Relaxed structures from a DFT study of S on P's site at the Ga core of the 30° Shockley partial in GaP (F-43m)

They can include metastable forms and reference structures, such as a clean host or a free molecule. Learned potentials proposed many of the starting structures, and made any amorphous part.

The defect in the dipole's cell (Ga288P287S, charge +1), relaxed in r2SCAN:
576
Lattice="20.6184 -18.908 0.9328 19.5518 18.908 -0.8187 0 0 15.4207" pbc="T T T"
P 12.015 9.046 -0.344
Ga 27.621 9.83 -0.277
P 16.532 5.897 -0.175
Ga 25.437 6.674 -0.197
P 18.739 9.034 -0.157
P 25.411 9.029 -0.202
Ga 14.261 9.822 -0.223
Ga 20.966 9.816 -0.151
P 14.287 12.189 -0.197
P 21.065 2.743 -0.068
Ga 16.595 3.541 -0.111
Ga 23.277 3.534 -0.09
P 23.22 5.89 -0.146
Ga 18.763 6.676 -0.144
P 20.969 12.175 -0.117
Ga 16.531 12.97 -0.126
Ga 23.19 12.958 -0.144
P 23.212 15.318 -0.072
Ga 21.174 0.386 0.045
P 16.594 15.331 -0.042
Ga 18.837 16.133 -0.017
P 12.471 -0.442 0.141
Ga 14.625 0.398 0.053
Ga 25.815 -2.761 0.246
Ga 12.493 -2.808 0.278
P 28.168 -6.672 0.392
P 30.436 -3.449 0.407
Ga 10.316 -6.059 0.451
Ga 30.409 -5.85 0.483
P 10.346 -3.745 0.457
P 8.07 -6.738 0.57
Ga 5.864 -2.79 0.688
Ga 32.716 -2.695 0.829
P 5.907 -0.413 0.824
Ga 3.759 0.424 0.929
P 39.644 -0.406 1.06
Ga 37.442 0.398 1.119
P 32.877 -0.352 1.232
P 4.059 2.772 1.156
Ga 6.329 3.541 1.22
P 6.385 5.904 1.32
Ga 33.171 3.61 1.443
P 33.202 5.956 1.477
Ga 8.639 6.66 1.501
P 9.215 -0.603 1.616
P 10.985 2.697 1.625
P 30.959 2.889 1.613
Ga 28.759 6.729 1.609
P 28.744 9.074 1.629
Ga 10.894 9.857 1.559
Ga 13.212 3.531 1.733
P 13.161 5.893 1.658
P 26.562 5.895 1.716
Ga 15.399 6.678 1.738
P 15.385 9.04 1.717
Ga 24.3 9.811 1.735
P 17.721 2.747 1.84
P 24.402 2.746 1.836
Ga 19.943 3.532 1.85
Ga 26.611 3.534 1.776
P 19.882 5.889 1.791
Ga 22.105 6.673 1.783
P 22.079 9.03 1.772
Ga 17.622 9.821 1.769
P 17.637 12.182 1.804
P 24.295 12.168 1.765
Ga 19.869 12.969 1.821
P 28.907 -0.399 1.873
Ga 24.521 0.391 1.946
P 19.919 15.33 1.903
Ga 22.146 16.13 1.884
P 15.648 -0.399 2.033
P 22.316 -0.406 1.972
Ga 11.305 0.374 1.995
Ga 17.858 0.393 1.991
P 18.012 -16.142 2.121
Ga 20.236 -15.344 2.089
P 20.23 -3.545 2.108
Ga 15.776 -2.758 2.133
Ga 22.451 -2.763 2.113
P 20.297 -12.983 2.165
Ga 15.867 -12.179 2.222
Ga 22.528 -12.199 2.176
P 15.868 -9.824 2.245
P 22.549 -9.836 2.203
Ga 24.785 -9.057 2.248
Ga 18.089 -9.044 2.203
P 18.066 -6.686 2.187
P 24.776 -6.693 2.222
Ga 20.289 -5.904 2.173
P 13.572 -3.561 2.222
P 26.97 -3.542 2.206
Ga 30.954 0.633 2.241
Ga 13.612 -5.921 2.263
Ga 27.011 -5.906 2.294
Ga 9.191 -2.891 2.308
Ga 29.199 -2.723 2.253
P 29.279 -9.865 2.393
Ga 11.419 -9.075 2.37
P 11.405 -6.726 2.398
P 31.535 -6.667 2.445
Ga 6.957 -5.961 2.511
P 6.975 -3.609 2.562
Ga 7.214 0.39 2.631
Ga 33.789 -5.913 2.652
P 33.843 -3.55 2.738
Ga 36.11 -2.777 2.828
P 2.733 -0.409 2.862
Ga 0.536 0.403 2.918
P 36.343 -0.418 3.029
Ga 34.155 0.367 3.13
P 7.499 2.709 3.135
P 34.252 2.756 3.326
Ga 32.099 6.726 3.424
Ga 9.778 3.444 3.478
Ga 29.888 3.702 3.548
P 9.774 5.835 3.46
P 29.86 6.022 3.537
P 12.014 9.044 3.513
Ga 12.012 6.663 3.561
P 25.418 9.036 3.65
Ga 14.258 9.827 3.633
Ga 27.633 9.834 3.575
P 14.349 2.743 3.703
P 27.73 2.757 3.692
Ga 16.586 3.53 3.748
P 16.527 5.89 3.681
P 23.229 5.891 3.706
Ga 18.759 6.673 3.712
Ga 25.446 6.679 3.651
P 18.74 9.033 3.698
Ga 20.969 9.818 3.704
P 14.279 12.195 3.66
P 20.98 12.18 3.737
Ga 16.523 12.97 3.734
Ga 23.205 12.969 3.71
Ga 27.798 0.379 3.818
P 21.073 2.744 3.784
Ga 23.284 3.534 3.76
P 16.577 15.332 3.824
P 23.258 15.333 3.78
Ga 18.817 16.13 3.843
P 19.001 -0.402 3.91
P 25.606 -0.407 3.901
Ga 14.473 0.393 3.932
Ga 21.204 0.389 3.892
P 21.334 -16.138 4.012
Ga 23.572 -15.341 4.023
Ga 19.111 -2.759 4.027
P 12.231 -0.417 4.04
Ga 16.908 -15.345 4.066
P 16.963 -12.982 4.133
P 23.641 -12.981 4.107
Ga 19.186 -12.194 4.1
P 19.199 -9.832 4.128
Ga 21.427 -9.05 4.127
P 21.409 -6.69 4.109
Ga 16.953 -5.906 4.117
Ga 23.64 -5.912 4.135
P 23.584 -3.552 4.062
P 16.9 -3.548 4.057
Ga 12.44 -2.771 4.138
Ga 25.81 -2.758 4.097
Ga 25.883 -12.202 4.171
P 25.915 -9.834 4.189
Ga 14.76 -9.049 4.184
P 14.738 -6.695 4.175
P 28.171 -6.67 4.245
P 30.442 -3.447 4.242
P 12.547 -9.842 4.266
Ga 28.158 -9.05 4.294
Ga 10.261 -5.902 4.314
Ga 30.411 -5.838 4.335
P 10.222 -3.511 4.327
P 8.062 -6.721 4.425
Ga 5.936 -2.79 4.537
P 6.187 -0.423 4.633
Ga 32.735 -2.731 4.669
Ga 31.011 0.626 4.723
Ga 3.941 0.396 4.751
P 39.582 -0.408 4.933
Ga 37.384 0.4 5.003
P 4.09 2.759 5.002
P 33.06 -0.41 5.072
Ga 6.347 3.53 5.061
P 6.394 5.898 5.164
Ga 33.189 3.613 5.275
P 33.21 5.959 5.331
Ga 8.643 6.66 5.349
P 30.991 2.871 5.422
Ga 10.893 9.86 5.414
P 10.942 2.673 5.505
P 13.148 5.878 5.519
Ga 28.754 6.741 5.487
P 28.742 9.082 5.493
Ga 13.191 3.508 5.598
Ga 26.601 3.547 5.606
P 19.885 5.889 5.645
P 26.556 5.906 5.574
Ga 15.391 6.669 5.593
Ga 22.108 6.67 5.634
P 15.382 9.034 5.57
P 22.078 9.027 5.626
Ga 17.62 9.816 5.623
Ga 24.299 9.806 5.589
P 24.29 12.161 5.625
P 29.063 -0.344 5.718
P 17.728 2.748 5.692
P 24.397 2.748 5.693
Ga 19.949 3.532 5.702
P 17.639 12.178 5.655
Ga 19.871 12.968 5.672
P 19.925 15.33 5.748
Ga 22.153 16.135 5.724
P 15.671 -0.404 5.831
P 22.299 -0.407 5.842
Ga 17.875 0.393 5.813
Ga 24.498 0.39 5.813
Ga 20.226 -15.341 5.948
P 18 -16.14 5.98
P 20.293 -12.981 6.021
Ga 22.524 -12.191 6.032
P 18.065 -6.685 6.048
Ga 20.287 -5.904 6.031
P 13.576 -3.566 6.044
P 20.228 -3.546 5.969
Ga 15.779 -2.762 5.973
Ga 22.448 -2.763 5.969
Ga 11.175 0.365 6.044
Ga 15.872 -12.177 6.075
P 15.87 -9.822 6.105
P 22.55 -9.829 6.058
Ga 18.09 -9.043 6.061
Ga 24.786 -9.049 6.104
P 24.784 -6.684 6.076
Ga 13.617 -5.924 6.103
Ga 27.021 -5.89 6.144
P 26.993 -3.521 6.051
Ga 29.228 -2.681 6.086
P 29.28 -9.866 6.246
Ga 11.42 -9.076 6.193
P 11.408 -6.729 6.19
P 31.53 -6.665 6.301
Ga 6.951 -5.972 6.378
Ga 9.158 -2.888 6.376
Ga 33.782 -5.911 6.517
P 6.95 -3.625 6.456
P 33.828 -3.546 6.612
Ga 36.091 -2.766 6.694
P 2.765 -0.402 6.652
Ga 0.562 0.404 6.726
Ga 7.083 0.409 6.685
P 36.271 -0.402 6.926
Ga 34.066 0.425 7.041
P 7.461 2.738 7.013
P 9.156 -0.596 7.062
P 34.239 2.788 7.189
Ga 9.755 3.465 7.348
P 9.765 5.848 7.318
Ga 32.092 6.731 7.276
Ga 29.892 3.601 7.373
P 29.875 5.955 7.382
Ga 12.008 6.669 7.418
P 12.013 9.049 7.368
Ga 27.621 9.831 7.433
P 27.71 2.777 7.535
P 16.532 5.898 7.535
Ga 25.438 6.675 7.508
P 25.411 9.03 7.508
Ga 14.26 9.823 7.487
P 14.286 12.19 7.512
Ga 27.863 0.427 7.597
P 14.372 2.743 7.555
P 21.069 2.743 7.643
Ga 16.596 3.541 7.599
Ga 23.283 3.533 7.615
P 23.222 5.889 7.564
Ga 18.764 6.676 7.566
P 18.739 9.034 7.553
Ga 20.967 9.815 7.558
P 20.969 12.175 7.593
Ga 16.53 12.97 7.585
Ga 23.19 12.958 7.565
P 23.213 15.317 7.638
P 25.66 -0.395 7.727
P 16.593 15.331 7.668
Ga 18.836 16.133 7.694
P 18.967 -0.399 7.774
Ga 14.626 0.398 7.763
Ga 21.18 0.386 7.755
P 21.341 -16.139 7.858
Ga 16.908 -15.342 7.927
Ga 23.581 -15.344 7.867
P 16.884 -3.542 7.915
P 23.593 -3.545 7.913
Ga 19.1 -2.756 7.883
Ga 25.82 -2.75 7.935
P 12.471 -0.441 7.851
P 16.963 -12.98 7.99
P 23.644 -12.983 7.953
Ga 19.186 -12.193 7.958
Ga 25.889 -12.211 8.019
P 19.203 -9.832 7.984
P 25.916 -9.84 8.041
Ga 14.75 -9.046 8.04
Ga 21.43 -9.048 7.984
P 14.724 -6.689 8.033
P 21.415 -6.687 7.964
Ga 16.943 -5.902 7.974
Ga 23.645 -5.906 7.987
Ga 12.493 -2.808 7.988
P 12.528 -9.822 8.122
Ga 28.158 -9.054 8.147
P 28.167 -6.672 8.099
P 30.426 -3.449 8.098
Ga 10.317 -6.059 8.161
Ga 30.406 -5.84 8.19
P 10.347 -3.744 8.167
P 8.07 -6.737 8.281
Ga 5.864 -2.791 8.399
Ga 32.696 -2.709 8.533
P 5.908 -0.413 8.534
Ga 3.76 0.424 8.64
P 39.642 -0.407 8.772
Ga 37.439 0.398 8.83
P 32.878 -0.361 8.935
P 4.06 2.772 8.867
Ga 6.329 3.542 8.931
P 6.385 5.905 9.03
Ga 33.174 3.608 9.147
P 33.203 5.955 9.185
Ga 8.639 6.661 9.211
P 9.215 -0.602 9.326
P 10.985 2.697 9.335
P 30.955 2.897 9.312
Ga 28.76 6.734 9.316
P 28.744 9.077 9.34
Ga 10.892 9.861 9.272
Ga 13.212 3.532 9.443
P 13.161 5.894 9.369
P 26.56 5.907 9.43
Ga 15.4 6.678 9.448
P 15.386 9.041 9.427
Ga 24.3 9.812 9.445
P 17.722 2.748 9.55
P 24.405 2.75 9.549
Ga 26.607 3.551 9.469
P 19.883 5.89 9.501
Ga 22.105 6.673 9.491
P 22.079 9.03 9.482
Ga 17.622 9.821 9.479
P 17.638 12.182 9.514
P 24.295 12.168 9.475
Ga 19.869 12.969 9.531
P 28.89 -0.402 9.574
Ga 24.532 0.394 9.641
Ga 19.944 3.532 9.558
P 19.919 15.33 9.613
Ga 22.146 16.129 9.594
P 15.649 -0.399 9.743
P 22.326 -0.404 9.686
Ga 11.305 0.374 9.705
Ga 17.859 0.393 9.701
P 18.012 -16.142 9.831
Ga 20.236 -15.344 9.8
P 20.233 -3.543 9.819
Ga 15.777 -2.757 9.844
Ga 22.455 -2.761 9.819
P 20.297 -12.983 9.875
Ga 15.868 -12.179 9.931
Ga 22.528 -12.198 9.886
P 22.55 -9.835 9.914
Ga 18.09 -9.043 9.913
P 18.068 -6.685 9.898
P 24.776 -6.691 9.931
Ga 20.291 -5.903 9.883
P 13.572 -3.561 9.933
P 26.968 -3.541 9.906
Ga 29.196 -2.725 9.944
Ga 30.939 0.63 9.875
P 15.869 -9.824 9.955
Ga 24.785 -9.056 9.957
Ga 13.613 -5.92 9.973
Ga 27.011 -5.906 9.998
Ga 9.191 -2.89 10.019
P 29.279 -9.864 10.103
Ga 11.42 -9.073 10.08
P 11.405 -6.724 10.109
P 31.532 -6.66 10.156
Ga 6.957 -5.96 10.222
P 6.975 -3.609 10.273
Ga 7.215 0.39 10.341
Ga 33.788 -5.914 10.363
P 33.84 -3.55 10.444
Ga 36.109 -2.778 10.538
P 2.733 -0.409 10.572
Ga 0.537 0.404 10.629
P 36.335 -0.418 10.742
Ga 34.146 0.364 10.838
P 7.499 2.71 10.845
P 34.249 2.754 11.035
Ga 32.103 6.727 11.132
Ga 9.779 3.444 11.188
P 9.774 5.835 11.17
P 29.861 6.028 11.246
P 12.015 9.045 11.223
Ga 29.901 3.712 11.254
Ga 12.012 6.663 11.271
Ga 14.258 9.826 11.343
Ga 27.632 9.835 11.286
Ga 27.763 0.436 11.44
P 14.349 2.743 11.412
P 27.732 2.79 11.406
P 16.527 5.89 11.391
P 23.227 5.893 11.417
Ga 18.759 6.673 11.422
Ga 25.443 6.684 11.364
P 18.74 9.033 11.408
P 25.417 9.04 11.363
Ga 20.969 9.819 11.414
P 14.28 12.195 11.37
P 20.98 12.18 11.447
Ga 16.524 12.97 11.444
Ga 23.205 12.969 11.42
P 21.071 2.745 11.495
Ga 16.585 3.53 11.458
Ga 23.281 3.537 11.467
P 16.578 15.332 11.533
P 23.258 15.333 11.491
P 19.001 -0.402 11.62
P 25.611 -0.406 11.624
Ga 14.473 0.393 11.642
Ga 21.204 0.39 11.599
Ga 18.818 16.13 11.553
P 21.334 -16.138 11.722
Ga 23.573 -15.341 11.734
Ga 19.112 -2.759 11.736
P 12.23 -0.417 11.75
Ga 16.909 -15.346 11.776
P 16.962 -12.983 11.843
P 23.642 -12.98 11.817
Ga 19.186 -12.194 11.811
P 19.2 -9.832 11.839
Ga 21.428 -9.049 11.838
P 21.412 -6.687 11.82
Ga 16.954 -5.906 11.827
Ga 23.643 -5.91 11.844
P 16.901 -3.548 11.767
P 23.588 -3.548 11.772
Ga 12.44 -2.771 11.848
Ga 25.816 -2.761 11.796
Ga 25.884 -12.201 11.881
P 25.916 -9.832 11.899
Ga 14.761 -9.049 11.894
P 14.739 -6.695 11.885
P 30.444 -3.426 11.949
P 12.548 -9.841 11.977
Ga 28.16 -9.05 12.005
P 28.171 -6.666 11.954
Ga 10.261 -5.901 12.025
Ga 30.411 -5.836 12.049
P 10.222 -3.51 12.037
P 8.062 -6.72 12.136
Ga 5.936 -2.79 12.248
P 6.188 -0.423 12.344
Ga 31.06 0.666 12.34
Ga 32.746 -2.737 12.38
Ga 3.941 0.396 12.461
P 39.58 -0.408 12.643
Ga 37.383 0.401 12.714
P 4.09 2.759 12.712
P 33.054 -0.416 12.798
Ga 6.348 3.53 12.771
P 6.395 5.898 12.874
Ga 33.19 3.606 12.987
P 33.205 5.953 13.041
P 30.98 2.866 13.141
Ga 8.643 6.66 13.059
Ga 10.894 9.858 13.124
P 10.942 2.673 13.215
P 13.149 5.877 13.228
Ga 28.755 6.74 13.199
P 28.742 9.081 13.204
Ga 13.192 3.507 13.308
Ga 26.59 3.552 13.323
P 26.555 5.908 13.287
Ga 15.392 6.668 13.303
Ga 22.106 6.672 13.345
P 15.382 9.033 13.28
P 22.078 9.028 13.337
Ga 17.621 9.816 13.333
Ga 24.298 9.807 13.301
P 24.29 12.162 13.336
S 29.03 -0.348 13.428
P 17.726 2.748 13.402
P 24.39 2.752 13.404
Ga 19.947 3.532 13.412
P 19.884 5.889 13.355
P 17.64 12.178 13.365
Ga 19.871 12.968 13.382
Ga 22.153 16.135 13.434
P 15.67 -0.405 13.54
Ga 17.873 0.393 13.522
Ga 24.486 0.399 13.525
P 19.926 15.33 13.457
P 22.295 -0.407 13.552
P 17.999 -16.139 13.691
Ga 20.227 -15.34 13.658
P 20.293 -12.979 13.731
Ga 22.525 -12.189 13.743
Ga 20.287 -5.905 13.742
P 20.228 -3.546 13.679
Ga 15.778 -2.762 13.683
Ga 22.448 -2.764 13.68
Ga 15.87 -12.18 13.786
P 15.868 -9.825 13.815
P 22.552 -9.827 13.769
Ga 18.089 -9.044 13.772
Ga 24.79 -9.047 13.815
P 18.065 -6.686 13.758
P 24.787 -6.678 13.788
Ga 13.617 -5.924 13.813
P 13.575 -3.566 13.754
P 26.987 -3.51 13.767
Ga 29.239 -2.766 13.825
Ga 11.175 0.365 13.755
Ga 11.42 -9.077 13.904
P 11.408 -6.73 13.9
Ga 27.028 -5.893 13.858
P 29.281 -9.865 13.956
P 31.533 -6.664 14.01
Ga 6.951 -5.972 14.088
Ga 9.158 -2.888 14.087
Ga 33.786 -5.912 14.228
P 6.95 -3.625 14.167
P 33.832 -3.546 14.326
Ga 36.096 -2.765 14.404
P 2.765 -0.402 14.361
Ga 0.562 0.404 14.435
Ga 7.083 0.408 14.396
P 36.269 -0.401 14.635
P 7.462 2.738 14.723
P 9.156 -0.596 14.773
Ga 34.066 0.431 14.768
P 34.239 2.791 14.904
P 9.765 5.848 15.028
Ga 32.092 6.727 14.988
Ga 9.756 3.464 15.058
Ga 29.896 3.595 15.105
P 29.874 5.948 15.093
Ga 12.008 6.666 15.127
P 27.713 2.764 15.238
P 14.371 2.743 15.265
P 25.636 -0.409 15.436
Ga 27.818 0.424 15.392
P 18.962 -0.4 15.483
P 21.342 -16.138 15.567
Ga 16.909 -15.34 15.638
Ga 23.581 -15.344 15.577
P 16.883 -3.544 15.625
P 23.589 -3.548 15.625
Ga 19.099 -2.757 15.593
P 16.963 -12.979 15.701
P 23.645 -12.982 15.663
Ga 19.186 -12.193 15.668
Ga 25.889 -12.211 15.729
P 19.202 -9.832 15.694
Ga 21.429 -9.049 15.694
P 14.723 -6.69 15.743
P 21.414 -6.688 15.675
Ga 16.941 -5.903 15.684
Ga 23.644 -5.909 15.7
P 12.527 -9.826 15.832
P 25.917 -9.84 15.752
Ga 14.749 -9.048 15.75
Ga 28.159 -9.056 15.858
